Computed values

[r²SCAN] Ba2Mg3Al intermetallic [R-3m, #166]: a = 6.418 angstrom, c-axis length = 15.87 angstrom
[PBEsol+DMFT] MgFe3C [R-3m], O substituting for C, 1 in 7: largest persistent d-electron local moment in the paramagnet = 1.214 μB, largest instantaneous d-shell magnetic moment = 2.044 μB
[PET-OMat-S+D3(BJ) (machine-learned potential)] strontium uranium copper sulfide (Sr2UCu2S5) [C2/m, #12], (010) surface, 7.8 Å thin film: surface energy per unit area = 1.03 J/m^2
[r²SCAN] Sc2RhPd intermetallic [P4/mmm, #123], (110) surface, 9.0 Å thin film: average nearest-neighbour interatomic distance = 2.719 angstrom, separation of the film's two opposite outermost atomic planes = 6.920 angstrom, shortest interatomic distance = 2.614 angstrom
[GFN1-xTB (tight binding)] Ge6Si3C [I-4m2]: N(E) within ~0.4 eV of EF = 0.089 states/eV per atom
[HISS] CoSeBr [C2/m, #12], atomically thin sheet, 1 monolayer: E_vac − E_CBM = 4.25 eV
[HSE] Ru2CoCuAl4 intermetallic [P4mm, #99], (110) surface, 8.4 Å thin film: calculated bandgap = 0.00 eV
[r²SCAN] lithium niobium oxide (Li3NbO4) [I-43m, #217], Ga-for-Nb substitution, sublattice concentration 1/4: substitution energy E_sub = 8.25 eV